Computed values

hybrid DFT (HSE06) run on tetragonal CeRu2Sb2 (space group I4/mmm) finished: magnetization M = 0.2 μB/atom
DFT (PBEsol) run on rhombohedral Pt4CoCu3O8 (space group R-3m) (remark: doubtful) finished: magnetization M = 0.1 μB/atom
SevenNet-0 (machine-learned potential) run on tetragonal ZrWO4 (space group I4_1/amd) finished: volume per atom = 11 A^3/atom
DFT (r2SCAN) run on tetragonal RuO2 (space group P4_2/mnm), biaxial ε_∥ = -1%, (001) plane finished: out-of-plane strain normal to (001) = 0.724 %
hybrid DFT (HSE06) run on tetragonal MnCoIn (space group I4mm) (remark: doubtful: it includes the strain energy of another functional's geometry) finished: formation energy = -0.1 eV per atom
HSEsol run on cubic BaZrIrAl (space group F-43m) finished: computed direct gap E_g,dir = 0.943 eV
BEEF-vdW run on monoclinic Co2Pd2Ni3 (space group Cm) finished: electronic DOS in a window of about ±0.2 eV centered on the Fermi energy = 1.163 states/eV per atom, degree of spin polarisation around E_F = -79.07 %, largest local magnetic moment (spin contribution) = 1.883 μB
r²SCAN+rVV10 run on monoclinic Sn2SeTe (space group Cm), [100] axis strained uniaxially by -1% finished: unit-cell parameter a = 11.85 Å, unit-cell edge length b = 4.326 Å, c-axis lattice parameter = 4.649 Å, crystal density = 6.187 g cm⁻³, nearest-neighbor distance averaged over all atoms = 2.797 Å, shortest bond length from Te to its first coordination sphere = 2.973 Å